First-principles data

- quadruple perovskite Cs4CdBi2Cl12: rSCAN (remark: doubtful: it includes the strain energy of another functional's geometry) formation energy -1.73 eV/atom
- Au4Mn2Li3 in C2/m: DFT-PBEsol formation energy -0.19 eV/atom